Computed values

AuScH₄ (Cmmm) by PBE+D3(BJ) -> density 7.401 g/cm³, mean distance to the nearest neighbour 1.727 Å, lattice constant a 4.692 Å, lattice constant b 5.987 Å, lattice constant c 3.929 Å, mean distance from the Sc site to its 2 nearest neighbours 2.014 Å
InGa₂Al₃P₆ (Cm) by HSE06@PBE -> calculated smallest direct gap 2.424 eV
ordered Sn₀.₂₅Ge₀.₂₅Si₀.₅O₂ (P1) by PBE (remark: doubtful) -> hole mass (harmonic mean over directions) 3.367 m_e
beta-Mn₂V₂O₇, -2.4% uniaxial strain parallel to [010] by vdW-DF -> magnetic moment 0.91 μB per atom